Simulation summary

zinc oxide (space group P63mc), wurtzite, uniaxial compression along [0001], all other stress components relaxed by r2SCAN meta-GGA => separation of the zinc–oxygen neighbours most extended by the load at 8.8% applied compressive strain 2.000 Å, separation of the zinc–oxygen neighbours most extended by the load at 10% applied compressive strain 2.010 Å, separation of the zinc–oxygen neighbours most extended by the load at 12% applied compressive strain 2.041 Å